Relaxed structures from a DFT study of Mg on Al's site next to Si on Al's site in AlN (P63mc)

They can include metastable forms, forms that only their symmetry keeps from distorting, and reference structures, such as a clean host or a free molecule. Many lattices were held, and may come from another functional. Learned potentials proposed many of the starting structures, and made any amorphous part.

A supercell with the defect (34 Al, 1 Mg, 36 N and 1 Si atoms), relaxed in r2SCAN:
72
Lattice="-7.7678 -2.6908 -4.9789 7.7678 2.6908 -4.9789 4.6607 -8.0725 4.9789" pbc="T T T"
N -1.556 -0.897 -8.055
N 1.553 -0.892 -8.058
Al -0.004 -1.801 -7.453
N 1.572 -4.484 -5.565
N 4.649 -4.506 -5.585
N -3.119 -1.812 -5.573
N 3.082 -1.802 -5.59
N 4.653 0.893 -5.563
N -1.56 -4.489 -5.55
N -0.003 -1.78 -5.546
Al 1.551 -6.272 -4.974
Al 4.657 -6.291 -4.982
Al -3.098 -3.598 -4.971
Al 0.007 -3.582 -4.987
Al 3.114 -3.588 -4.986
Al -1.561 -0.908 -4.976
Al 1.548 -0.89 -4.98
Al 4.654 -0.914 -4.987
Al 6.218 1.8 -4.983
N -1.552 -6.289 -3.087
N 1.554 -6.274 -3.074
N 4.659 -6.273 -3.071
N 7.77 -6.273 -3.076
N -3.116 -3.585 -3.09
N 0.01 -3.592 -3.061
N 3.12 -3.584 -3.101
N 6.207 -3.593 -3.069
N -1.566 -0.896 -3.087
N 1.571 -0.893 -3.081
N 4.652 -0.904 -3.069
N 7.771 -0.895 -2.956
Al -3.09 -7.189 -2.496
Al 0.004 -7.171 -2.484
Al 3.105 -7.182 -2.49
Al 6.216 -7.171 -2.492
Al -4.664 -4.47 -2.502
Al -1.563 -4.491 -2.477
Al 1.58 -4.479 -2.496
Al 4.654 -4.478 -2.503
Al 7.768 -4.48 -2.493
Al -3.108 -1.795 -2.484
Al -0.002 -1.777 -2.484
Al 3.108 -1.808 -2.506
Al 6.223 -1.788 -2.48
Al 9.301 -1.796 -2.484
Al 4.66 0.893 -2.497
N -1.529 -9.858 -0.585
N 0.015 -7.152 -0.583
N 3.115 -7.194 -0.592
N 6.207 -7.156 -0.59
N -1.654 -4.549 -0.626
N 1.761 -4.493 -0.597
N 7.757 -4.479 -0.591
N 10.859 -4.473 -0.584
N 4.602 -4.433 -0.556
N 3.11 -1.908 -0.559
N 0 -1.666 -0.634
Al 0.01 -8.955 0.004
Al -1.569 -6.276 -0.004
Al 1.586 -6.278 0.005
Al 4.648 -6.292 0.007
Al 7.77 -6.274 0.003
Mg 0.001 -3.577 -0.014
Si 3.122 -3.606 0
Al 6.225 -3.573 0.012
Al 1.531 -0.893 0.003
N 3.117 -3.591 1.793
N 1.559 -6.275 1.9
N 4.659 -6.286 1.899
N 7.769 -6.272 1.902
Al 3.103 -7.183 2.5
Al 6.222 -7.177 2.494

A supercell with the defect (34 Al, 1 Mg, 36 N and 1 Si atoms), relaxed in HSE06:
72
Lattice="-7.7678 -2.6908 -4.9789 7.7678 2.6908 -4.9789 4.6607 -8.0725 4.9789" pbc="T T T"
N -1.556 -0.897 -8.054
N 1.553 -0.892 -8.058
Al -0.005 -1.801 -7.452
N 1.572 -4.484 -5.565
N 4.648 -4.506 -5.586
N -3.12 -1.813 -5.573
N 3.082 -1.802 -5.591
N 4.653 0.893 -5.563
N -1.561 -4.489 -5.549
N -0.004 -1.78 -5.545
Al 1.551 -6.272 -4.974
Al 4.657 -6.291 -4.982
Al -3.099 -3.598 -4.971
Al 0.008 -3.582 -4.988
Al 3.114 -3.588 -4.986
Al -1.561 -0.908 -4.977
Al 1.548 -0.889 -4.98
Al 4.654 -0.915 -4.988
Al 6.218 1.8 -4.984
N -1.552 -6.29 -3.086
N 1.554 -6.274 -3.073
N 4.659 -6.272 -3.07
N 7.77 -6.273 -3.076
N -3.116 -3.585 -3.09
N 0.01 -3.592 -3.061
N 3.12 -3.583 -3.1
N 6.207 -3.594 -3.068
N -1.567 -0.896 -3.087
N 1.572 -0.893 -3.081
N 4.652 -0.905 -3.069
N 7.771 -0.896 -2.954
Al -3.09 -7.189 -2.497
Al 0.004 -7.171 -2.484
Al 3.105 -7.182 -2.49
Al 6.216 -7.171 -2.492
Al -4.664 -4.47 -2.503
Al -1.563 -4.491 -2.478
Al 1.58 -4.479 -2.496
Al 4.654 -4.478 -2.503
Al 7.768 -4.48 -2.493
Al -3.108 -1.795 -2.484
Al -0.002 -1.777 -2.485
Al 3.108 -1.808 -2.505
Al 6.223 -1.788 -2.48
Al 9.302 -1.796 -2.485
Al 4.66 0.893 -2.498
N -1.529 -9.857 -0.584
N 0.016 -7.152 -0.583
N 3.115 -7.194 -0.592
N 6.207 -7.155 -0.59
N -1.655 -4.549 -0.626
N 1.763 -4.492 -0.597
N 7.757 -4.479 -0.59
N 10.858 -4.472 -0.584
N 4.6 -4.432 -0.555
N 3.109 -1.911 -0.557
N 0 -1.665 -0.634
Al 0.01 -8.955 0.004
Al -1.57 -6.277 -0.005
Al 1.587 -6.277 0.004
Al 4.647 -6.291 0.007
Al 7.77 -6.274 0.003
Mg 0.001 -3.576 -0.013
Si 3.123 -3.606 0
Al 6.224 -3.573 0.012
Al 1.53 -0.893 0.002
N 3.117 -3.591 1.79
N 1.559 -6.274 1.9
N 4.659 -6.286 1.899
N 7.769 -6.272 1.903
Al 3.103 -7.183 2.5
Al 6.223 -7.177 2.494

A supercell with the defect (34 Al, 1 Mg, 36 N and 1 Si atoms), relaxed in PBEsol:
72
Lattice="-7.7678 -2.6908 -4.9789 7.7678 2.6908 -4.9789 4.6607 -8.0725 4.9789" pbc="T T T"
N -1.556 -0.897 -8.055
N 1.554 -0.893 -8.058
Al -0.004 -1.8 -7.454
N -1.561 -4.489 -5.551
N 1.573 -4.484 -5.565
N 4.649 -4.507 -5.584
N -3.12 -1.812 -5.574
N 3.082 -1.802 -5.589
N 4.653 0.893 -5.561
N -0.003 -1.779 -5.547
Al 1.55 -6.272 -4.974
Al 4.657 -6.293 -4.981
Al -3.1 -3.597 -4.973
Al 0.008 -3.582 -4.991
Al 3.115 -3.588 -4.984
Al -1.562 -0.908 -4.978
Al 1.548 -0.888 -4.98
Al 4.654 -0.914 -4.986
Al 6.218 1.799 -4.984
N -1.553 -6.289 -3.086
N 1.553 -6.274 -3.073
N 4.659 -6.273 -3.07
N 7.77 -6.273 -3.075
N -3.115 -3.585 -3.089
N 0.009 -3.592 -3.065
N 3.12 -3.583 -3.098
N 6.207 -3.594 -3.068
N -1.567 -0.896 -3.087
N 1.571 -0.893 -3.081
N 4.652 -0.904 -3.069
N 7.772 -0.895 -2.956
Al -3.091 -7.188 -2.495
Al 0.003 -7.17 -2.484
Al 3.104 -7.182 -2.491
Al 6.217 -7.171 -2.492
Al -4.663 -4.472 -2.501
Al -1.562 -4.491 -2.48
Al 1.578 -4.479 -2.497
Al 4.654 -4.479 -2.501
Al 7.769 -4.48 -2.493
Al -3.108 -1.795 -2.483
Al -0.002 -1.779 -2.488
Al 3.107 -1.807 -2.504
Al 6.222 -1.789 -2.482
Al 9.305 -1.796 -2.485
Al 4.66 0.894 -2.498
N -1.528 -9.857 -0.584
N 0.015 -7.152 -0.582
N 3.114 -7.194 -0.592
N 6.207 -7.155 -0.59
N -1.652 -4.548 -0.625
N 1.757 -4.492 -0.597
N 7.758 -4.479 -0.591
N 10.858 -4.474 -0.583
N 4.602 -4.434 -0.555
N 3.109 -1.907 -0.558
N 0 -1.668 -0.634
Al 0.011 -8.954 0.004
Al -1.569 -6.278 -0.004
Al 1.585 -6.277 0.004
Al 4.647 -6.29 0.006
Al 7.77 -6.274 0.003
Mg 0.001 -3.577 -0.012
Si 3.123 -3.605 0
Al 6.225 -3.573 0.01
Al 1.533 -0.893 0.002
N 3.117 -3.591 1.793
N 1.56 -6.275 1.901
N 4.659 -6.286 1.9
N 7.768 -6.271 1.903
Al 3.103 -7.184 2.5
Al 6.221 -7.177 2.494

A supercell with the defect (34 Al, 1 Mg, 36 N and 1 Si atoms), relaxed in RPBE:
72
Lattice="-7.7678 -2.6908 -4.9789 7.7678 2.6908 -4.9789 4.6607 -8.0725 4.9789" pbc="T T T"
N -1.556 -0.898 -8.055
N 1.553 -0.893 -8.058
Al -0.004 -1.8 -7.454
N -1.561 -4.488 -5.551
N 1.573 -4.484 -5.564
N 4.649 -4.507 -5.584
N -3.12 -1.812 -5.574
N 3.082 -1.802 -5.589
N 4.653 0.892 -5.561
N -0.003 -1.779 -5.546
Al 1.55 -6.272 -4.974
Al 4.657 -6.293 -4.981
Al -3.1 -3.597 -4.973
Al 0.008 -3.582 -4.99
Al 3.115 -3.587 -4.985
Al -1.562 -0.908 -4.978
Al 1.549 -0.888 -4.981
Al 4.654 -0.914 -4.987
Al 6.218 1.799 -4.984
N -1.552 -6.289 -3.086
N 1.553 -6.274 -3.073
N 4.659 -6.273 -3.07
N 7.771 -6.273 -3.075
N -3.115 -3.585 -3.089
N 0.009 -3.592 -3.063
N 3.12 -3.583 -3.099
N 6.208 -3.594 -3.068
N -1.567 -0.896 -3.087
N 1.571 -0.893 -3.08
N 4.652 -0.904 -3.069
N 7.772 -0.895 -2.958
Al -3.091 -7.188 -2.495
Al 0.003 -7.17 -2.484
Al 3.104 -7.182 -2.491
Al 6.217 -7.171 -2.492
Al -4.664 -4.471 -2.502
Al -1.562 -4.491 -2.479
Al 1.578 -4.479 -2.497
Al 4.654 -4.479 -2.502
Al 7.769 -4.48 -2.493
Al -3.108 -1.795 -2.483
Al -0.002 -1.778 -2.487
Al 3.108 -1.807 -2.505
Al 6.223 -1.789 -2.482
Al 9.304 -1.795 -2.485
Al 4.66 0.893 -2.498
N -1.528 -9.857 -0.583
N 0.015 -7.151 -0.582
N 3.114 -7.194 -0.592
N 6.207 -7.155 -0.59
N -1.651 -4.547 -0.624
N 1.756 -4.492 -0.597
N 7.758 -4.479 -0.591
N 10.858 -4.474 -0.583
N 4.603 -4.434 -0.556
N 3.109 -1.906 -0.558
N 0 -1.669 -0.634
Al 0.011 -8.954 0.004
Al -1.569 -6.278 -0.004
Al 1.585 -6.277 0.004
Al 4.647 -6.291 0.006
Al 7.77 -6.274 0.003
Mg 0.002 -3.577 -0.013
Si 3.122 -3.606 0
Al 6.225 -3.573 0.01
Al 1.533 -0.893 0.002
N 3.117 -3.591 1.795
N 1.56 -6.274 1.901
N 4.659 -6.286 1.9
N 7.768 -6.271 1.903
Al 3.103 -7.184 2.5
Al 6.222 -7.177 2.494
